Computed values

compound	case	theory	remark	calculated gap between the highest occupied and lowest unoccupied levels of the thin slab before reaction, including surface states [eV]	vacuum-aligned HOMO level of the starting slab [eV]	E_LUMO − E_vac of the slab before reaction [eV]	calculated energy gap E_g of the thin slab with its surface states at the transition state [eV]	calculated electronic band gap of the thin slab model at the end of the step, including surface states, with any evolved gas removed [eV]	highest occupied energy level of the slab relative to vacuum after the reaction step and removal of any gaseous product [eV]
H-terminated Si(111) (one H per surface Si atom)	etch step (*Si)GeBr3 + H2O(g) → *SiH + GeBr3(OH)(g) (H2O breaking the last Ge-Si back bond), 1.15 nm² cell	HSE06-D3(BJ)//r2SCAN+rVV10	its k-points omit Γ, so the gap may be too wide	1.85	-5.91	-4.06	1.03	1.85	-5.27
amorphous SiO₂ surface with a coverage of 4.1 OH/nm²	etch step (*O)2Si(OH)2 + H2O(g) + H2O(g) → (*O)Si(OH)3 + *OH + H2O(g) (H2O breaking the Si-O back bond, with a second H2O as the proton's relay; once the site has reacted with 1 H2O), at the Si that starts bonded to O at 1.62, O at 1.63, O at 1.63 and O at 1.64 Å, whose 1.63 Å bond breaks, 1.45 nm² cell	HSE06-D3(BJ)//r2SCAN+rVV10	one patch of a glass that a learned potential made; one site of one small amorphous model; the surface is metastable, as it has a lower form	7.13	-8.86	-1.73	6.76	7.25	-8.81